Simulation summary

The etch step *RuO + *F → RuOF(g) (the Ru is an adatom, and takes F from the terrace) on Ru(0001) with 1.0 F/nm² on the terrace (A = 1.01 nm² per surface cell) was studied in transition-state theory on rev-vdW-DF2//r2SCAN+rVV10 (remark: not checked against measurements; a higher saddle may lie on the way; the products lie above the transition state; the saddle may be that of another motion), where its decimal logarithm of the rate constant for surmounting the barrier (s⁻¹) at T = 25 °C equals 7.7, its decimal logarithm of the rate constant for surmounting the barrier (s⁻¹) at T = 250 °C equals 10.0 and its decimal logarithm of the rate constant for surmounting the barrier (s⁻¹) at T = 600 °C equals 11.3. Within transition-state theory on ωB97M-V//r2SCAN+rVV10 with a CCSD(T) cluster correction, the reaction O-SiPh(OMe)2* + H2O → O-Si(OH)(OMe)2* + C6H6 (co-reactant's ligand exchange; following O-H* + SiPh(OMe)3 → O-SiPh(OMe)2* + MeOH; the grafted Si is bonded to one O of the surface) on α-cristobalite SiO2(101) terminated by 4.9 non-geminal single silanol groups per nm² (lateral cell area of 1.63 nm²) (remark: r2SCAN+rVV10 missed its lab check on barriers) is found to have a log10[k(300 °C)/s⁻¹], starting from the adsorbed state of -7.4 and a log10[k(400 °C)/s⁻¹], starting from the adsorbed state of -4.4. Within transition-state theory on ωB97M-V//r2SCAN+rVV10, the reaction Si-H* + HfI4 → Si-HfI3* + HI (ligand exchange on a hydrogen-ended surface) on H-terminated Si(100)-(2×1) with one H per dimer atom (lateral cell area of 1.18 nm²) (remark: not checked against measurements) is found to have a log10[k(300 °C)/s⁻¹], starting from the adsorbed state of -1.3 and a log10[k(400 °C)/s⁻¹], starting from the adsorbed state of 0.9. Within transition-state theory on RPBE//r2SCAN+rVV10, the reaction HfCl4 → HfCl3* + Cl* (dissociative adsorption) on clean amorphous HfO2 surface (lateral cell size 1.19 nm²) (remark: r2SCAN+rVV10 missed its lab check on barriers; a lower path may exist; one patch of a glass that a learned potential made) is found to have a base-10 log of the elementary-step rate constant, in s⁻¹, from the adsorbed initial state at 100 °C of 3.3, a base-10 log of the elementary-step rate constant, in s⁻¹, from the adsorbed initial state at 200 °C of 5.2, a base-10 log of the elementary-step rate constant, in s⁻¹, from the adsorbed initial state at 300 °C of 6.5 and a base-10 log of the elementary-step rate constant, in s⁻¹, from the adsorbed initial state at 400 °C of 7.4. Within transition-state theory on HSE06-D3(BJ)//r2SCAN+rVV10, the reaction N-Ta(NMe2)4* + NH3 → N-Ta(NH2)(NMe2)3* + HNMe2 (co-reactant's ligand exchange; following N-H* + Ta(NMe2)5 → N-Ta(NMe2)4* + HNMe2; the grafted Ta is bonded to one NH of the surface) on β-Si3N4(0001) surface with 6.0 NH2/nm² and 6.0 NH/nm² (lateral cell area of 1.50 nm²) (remark: r2SCAN+rVV10 missed its lab check on barriers) is found to have a log10[k(300 °C)/s⁻¹], starting from the adsorbed state of 3.3 and a log10[k(400 °C)/s⁻¹], starting from the adsorbed state of 4.4. The reaction SiH2* → SiH* + H* (decomposition of an adsorbed fragment; the group's H moves to a surface Si atom that is bonded to its site) bridging neighbouring atoms of two dimers in one row (Si and Si) on Si(001)-2×1 surface with a single subsurface P atom beneath the reactive site, otherwise clean (lateral cell area of 2.36 nm²) was studied in transition-state theory on RPBE//r2SCAN+rVV10 (remark: r2SCAN+rVV10 missed its lab check on barriers), where its decadic logarithm of the kinetic constant for passing over the barrier, k in s⁻¹, at 400 °C equals 7.3, its decadic logarithm of the kinetic constant for passing over the barrier, k in s⁻¹, at 600 °C equals 8.6, its decadic logarithm of the kinetic constant for passing over the barrier, k in s⁻¹, at 800 °C equals 9.4 and its decadic logarithm of the kinetic constant for passing over the barrier, k in s⁻¹, at 1000 °C equals 10.0. Within transition-state theory on ωB97M-V//r2SCAN+rVV10 with a CCSD(T) cluster correction, the etch step (*Ge)(*GeH)(*Si)SiH + HF(g) + HF(g) → (*Ge)(*GeH)(*Si)SiF + HF(g) + H2(g) (HF replacing H, with a second HF as the proton's relay) on Si0.5Ge0.5(100)-(2×1), with one H on each dimer atom (at a site where one Si atom starts bonded to H at 1.49, Si at 2.36, Ge at 2.40, Ge at 2.45 Å, 1.22 nm² cell) (remark: r2SCAN+rVV10 missed its lab check on barriers; one random arrangement of the alloy) is found to have a log10 of the kinetic constant in s⁻¹ for the adsorbed molecule passing over the barrier at 25 °C of -13.3, a log10 of the kinetic constant in s⁻¹ for the adsorbed molecule passing over the barrier at 250 °C of -2.7 and a log10 of the kinetic constant in s⁻¹ for the adsorbed molecule passing over the barrier at 600 °C of 2.9. The reaction OH* + MeSO3H → O3SMe* + H2O (surface group's replacement) on hydroxylated rutile SnO2(110), with 4.7 terminal OH and 4.7 bridging OH per nm² (1.29 nm² cell) was studied in transition-state theory on r2SCAN+rVV10 (remark: not checked against measurements; sensitive to the slab's thickness), where its log10 k_int (k_int in s⁻¹, from an intermediate) at 300 °C equals 6.8 and its log10 k_int (k_int in s⁻¹, from an intermediate) at 400 °C equals 7.7. Within transition-state theory on HSE06-D3(BJ)//r2SCAN+rVV10, the reaction Si2H6(g) + H* → SiH3* + SiH4(g) (exchange with a surface group; the molecule's Si atom gives one of its own H atoms to the leaving group, and takes the surface's) at a surface Si atom on H-passivated Si0.75Ge0.25(001)-(2×1) strained to the Si lattice constant (−1.0%) (lateral cell area of 2.36 nm²) (remark: not checked against measurements; one random arrangement of the alloy) is found to have a log10[k(800 °C)/s⁻¹], starting from the adsorbed state of 3.8 and a log10[k(1000 °C)/s⁻¹], starting from the adsorbed state of 5.2. The ligand transfer F* + TiCl4 → Cl* + TiFCl3, which hands Cl to a top Ga atom (originally bonded to 3 F and 2 O) on fluorinated β-Ga2O3(010), with 11.6 F per nm² (1.37 nm² cell) was studied in transition-state theory on HSE06-D3(BJ)//r2SCAN+rVV10 (remark: r2SCAN+rVV10 missed its lab check on barriers; a higher saddle may lie on the way; a lower path may exist; the products lie above the transition state; the saddle may be that of another motion; the surface is metastable, as it has a lower form), where its log10 of the kinetic constant in s⁻¹ for the adsorbed molecule passing over the barrier at 150 °C equals 7.7, its log10 of the kinetic constant in s⁻¹ for the adsorbed molecule passing over the barrier at 250 °C equals 8.7 and its log10 of the kinetic constant in s⁻¹ for the adsorbed molecule passing over the barrier at 350 °C equals 9.3. The reaction GaCl3(g) + H* → GaCl2* + HCl(g) (exchange with a surface group; the molecule's Cl atom bonds to the surface group's H atom, and the rest of the molecule stays on the surface) at a surface N adatom on H-covered GaN(0001)-2×2 with N adatoms (1.05 nm² cell) was studied in transition-state theory on ωB97M-V//r2SCAN+rVV10 (remark: not checked against measurements; the products lie above the transition state; the saddle may be that of another motion), where its log10[k(700 °C)/s⁻¹], starting from the adsorbed state equals -3.0, its log10[k(900 °C)/s⁻¹], starting from the adsorbed state equals -0.1 and its log10[k(1100 °C)/s⁻¹], starting from the adsorbed state equals 2.0. The reaction AsH2C(CH3)3(g) → AsHC(CH3)3* + H* (dissociative adsorption; AsHC(CH3)3 goes to the Al atom and H to the As atom) at two bonded surface atoms (bare Al and bare As) on AlAs(110) clean surface (lateral cell area of 1.36 nm²) was studied in transition-state theory on r2SCAN+rVV10 (remark: this method missed its lab check on barriers), where its log10[k(400 °C)/s⁻¹], starting from the adsorbed state equals 4.4, its log10[k(550 °C)/s⁻¹], starting from the adsorbed state equals 6.0 and its log10[k(700 °C)/s⁻¹], starting from the adsorbed state equals 7.1. Within transition-state theory on r2SCAN+rVV10, the etch step (*Ge)2(*GeH)GeH + HF(g) + H2O(g) → (*Ge)2(*GeH)GeF + H2(g) + H2O(g) (HF replacing H, with H2O as the proton's relay) on H-terminated Ge(100)-(2×1) (one H per dimer atom) (1.28 nm² slab model) (remark: this method missed its lab check on barriers) is found to have a log base 10 of the per-second reaction rate constant of the adsorbed species at 25 °C of -10.3, a log base 10 of the per-second reaction rate constant of the adsorbed species at 250 °C of -0.7 and a log base 10 of the per-second reaction rate constant of the adsorbed species at 600 °C of 4.4. The reaction Mg(C5H5)2(g) + NH2* → NH(MgC5H5)* + C5H6(g) (exchange with a surface group; the two bonds swap partners) at a surface Al atom on (0001) surface of AlN, hydrogen-terminated away from the reaction site (θ(H) = 3/4, H adsorbed on a neighbouring Al atom, in-plane cell area 1.00 nm²) was studied in transition-state theory on HSE06-D3(BJ)//r2SCAN+rVV10 (remark: not checked against measurements; the surface rearranged as it relaxed), where its log10 k_int (k_int in s⁻¹, from an intermediate) at 1100 °C equals 6.8, its log10 k_int (k_int in s⁻¹, from an intermediate) at 1350 °C equals 7.8 and its log10 k_int (k_int in s⁻¹, from an intermediate) at 1600 °C equals 8.6. The ligand transfer F* + Al(CH3)3 → CH3* + AlF(CH3)2, which hands CH3 to a top Zr atom (originally bonded to 6 F) on β-ZrF4(100) (1.54 nm² cell) was studied in transition-state theory on rev-vdW-DF2//r2SCAN+rVV10 (remark: r2SCAN+rVV10 missed its lab check on barriers; a higher saddle may lie on the way; a lower path may exist; the products lie above the transition state), where its log10 of the kinetic constant in s⁻¹ for the adsorbed molecule passing over the barrier at 150 °C equals 11.4, its log10 of the kinetic constant in s⁻¹ for the adsorbed molecule passing over the barrier at 250 °C equals 11.8 and its log10 of the kinetic constant in s⁻¹ for the adsorbed molecule passing over the barrier at 350 °C equals 12.0. The reaction SiH2Cl* + H* → SiH2* + HCl(g) (elimination from an adsorbed fragment; the group's Cl leaves with the other site's H, and its Si atom bonds to that site) at an atom of a step's edge and a top atom bonded to it (C-SiH2Cl and Si-H) on otherwise hydrogen-covered (0001) face of 4H-SiC with bilayer steps (lateral cell area of 2.62 nm²) was studied in transition-state theory on r2SCAN+rVV10 (remark: not checked against measurements), where its log10 of the rate constant in s⁻¹ from the start of the path at 1100 °C equals 4.0, its log10 of the rate constant in s⁻¹ from the start of the path at 1350 °C equals 5.6 and its log10 of the rate constant in s⁻¹ from the start of the path at 1600 °C equals 6.8. Within transition-state theory on r2SCAN+rVV10, the reaction AsH3(g) → AsH2* + H* (dissociative adsorption; AsH2 goes to the Si atom and H to the Sn atom) at the two atoms of one dimer (bare Si and bare Sn) on clean Si(001)-2x1 (lateral cell area of 2.36 nm²) (remark: this method missed its lab check on barriers; a lower path may exist) is found to have a log10[k(800 °C)/s⁻¹], starting from the adsorbed state of 8.7 and a log10[k(1000 °C)/s⁻¹], starting from the adsorbed state of 9.4. Within transition-state theory on r2SCAN+rVV10, the reaction Be (adatom) + Ga (top layer) → Be (top layer) + Ga (adatom) (an adatom's exchange into the top layer) on GaN(10-10) clean surface (lateral cell area of 1.32 nm²) (remark: not checked against measurements) is found to have a decadic logarithm of the kinetic constant for passing over the barrier, k in s⁻¹, at 700 °C of 10.6, a decadic logarithm of the kinetic constant for passing over the barrier, k in s⁻¹, at 900 °C of 11.0 and a decadic logarithm of the kinetic constant for passing over the barrier, k in s⁻¹, at 1100 °C of 11.3. Within transition-state theory on RPBE//r2SCAN+rVV10, the reaction O-H* + HfCl4 → O-HfCl3* + HCl (first ligand exchange) on hydroxylated (0001) surface of hexagonal La2O3 with 10.0 OH groups per nm² (lateral cell area of 1.20 nm²) (remark: r2SCAN+rVV10 missed its lab check on barriers; a higher saddle may lie on the way; a lower path may exist; other bonds change too; the saddle may be that of another motion) is found to have a log10[k(100 °C)/s⁻¹], starting from the adsorbed state of -2.9, a log10[k(200 °C)/s⁻¹], starting from the adsorbed state of 0.4, a log10[k(300 °C)/s⁻¹], starting from the adsorbed state of 2.6 and a log10[k(400 °C)/s⁻¹], starting from the adsorbed state of 4.1.